According to GGA-PBE, ordered Zr₀.₇₅Hf₀.₂₅O₂ (P4/mmm, #123) (at 4.5 GPa) has a computed smallest direct gap of 3.661 eV.

According to PBE+D3(BJ), WMo4S10 (Cm) has a hole mass (harmonic mean over directions) of 0.687 m_e.